DFT results

[r2SCAN with HSE06 band edges] crystalline Ti₃Cd–amorphous ZrO₂ interface (remark: a learned potential made the glass; doubtful): EF − Ev at the interface = 4.19 eV
[r2SCAN+rVV10] Fm-3m Al(111) on R-3m BaGeF6(11-20): minimum distance across the interface d_min = 2.80 Å, interface dipole (ID) = 0.12 eV